formula & symmetry & case & functional & substitutional energy [eV] \\
\hline
Mg3N2 & Ia-3 & Br substituting for N (site 2 of 2), 1 in 16 & DFT (PBEsol) & 3.57 \\